formula; symmetry; case; theory; remark; result
Al1 La3 O9 Ti2; P-3m1, No. 164; -; DFT (PBEsol); doubtful: it includes the strain energy of another functional's geometry; excess enthalpy over a mechanical mixture of Pm-3m LaAlO3 and Pm-3m LaTiO3 26.61 meV/atom
ε-Au3In (100); -; 9.4 Å slab; DFT (PBEsol); -; "average distance from each atom to its closest neighbor 2.900 angstrom; separation of the film's two opposite outermost atomic planes 7.452 angstrom; separation of the closest pair of atoms 2.884 angstrom"
GaAlN2; R3m; (11-20) surface, 4.7 Å film; DFT-LDA; -; E_vac − E_CBM 4.29 eV
CaCu5-type YCo5; -; substitutional zinc impurity at the cobalt site (6-fold site), doped with 3.33% zinc; DFT (PBEsol); -; "cell parameter a 4.840 angstrom; c-axis length 3.892 angstrom; doped-site bond distance d_avg, averaged over the 6 nearest neighbours 2.422 angstrom; volume change per atom 0.474 %"
TaWS2Se2; P-6m2; -; PBE+D3(BJ); -; density of electronic states g(E) within roughly 0.4 eV on either side of the Fermi level 0.362 states/eV per atom
Al2 In1 N4 Y1 (11-20); R3m, No. 160; 7.8 Å slab; DFT (PBE); doubtful: it includes the strain energy of another functional's geometry; surface energy per unit area 1.62 J m-2
Ga1 In3 Se3 Te1; Cm, No. 8; two-dimensional crystal, 1 layer thick; optB88-vdW; doubtful; VBM depth below vacuum 6.14 eV
Gd1 Pd3 (111); Pm-3m, No. 221; 7.1 Å slab; MACE-MPA-0 (machine-learned potential); -; surface energy per unit area 1.28 J m-2